hexagonal HfPRu, -3% biaxial strain in the (11-20) plane by DFT-PBEsol (remark: doubtful) => energy relative to the unstrained cell 35.12 meV/atom
CrSi2-type Ge₂Ta, -1.5% uniaxial strain along [0001] by optB88-vdW (remark: doubtful) => energy relative to the unstrained cell 4.257 meV/atom
MoSe₂, ultrathin sheet, +1% biaxial strain in its plane by DFT-r2SCAN => energy relative to the unstrained cell 2.634 meV/atom, mean in-plane stress, positive in tension 1.410 N/m
wurtzite BN, -1% uniaxial strain along [11-20] by PBE+D3 => energy relative to the unstrained cell 1.728 meV/atom, uniaxial stress, positive in tension -9.415 GPa
ordered Sn₀.₅Ge₀.₂₅Si₀.₂₅O₂ (Cmmm), -1.5% biaxial strain in the (010) plane by MACE-MPA-0 (machine-learned potential) => energy relative to the unstrained cell 9.666 meV/atom, mean in-plane stress, positive in tension -10.03 GPa
galena (PbS), +1.5% uniaxial strain along [001], other dimensions held by PET-OMat-S (machine-learned potential) => energy relative to the unstrained cell 2.084 meV/atom, uniaxial stress, positive in tension 1.603 GPa
AgCu₂Sn (Pm), +3.6% uniaxial strain along [001] by PET-OMAD-S (machine-learned potential) => energy relative to the unstrained cell 3.321 meV/atom, uniaxial stress, positive in tension 1.860 GPa
NbZrCN (P4/mmm), -1.5% uniaxial strain along [100] by DFT-r2SCAN (remark: doubtful: it includes the strain energy of another functional's geometry) => energy relative to the unstrained cell 7.775 meV/atom
IrNi3Si8 (R-3m), +2.4% biaxial strain in the (0001) plane by PET-MAD-S 1.6 (machine-learned potential) => energy relative to the unstrained cell 10.24 meV/atom, mean in-plane stress, positive in tension 5.076 GPa
Na₄O₉P₂Ti (Cmme), +2% uniaxial strain along [001] by PET-OMAD-S (machine-learned potential) => energy relative to the unstrained cell 1.235 meV/atom, uniaxial stress, positive in tension 1.592 GPa
CoNbPb (F4̄3m), +1.5% biaxial strain in the (110) plane by PET-OMAD-S (machine-learned potential) => energy relative to the unstrained cell 5.319 meV/atom, mean in-plane stress, positive in tension 3.081 GPa
CsH₂O₄P (P2₁/m), -4.5% uniaxial strain along [001] by DFT-r2SCAN => energy relative to the unstrained cell 3.653 meV/atom, uniaxial stress, positive in tension -1.955 GPa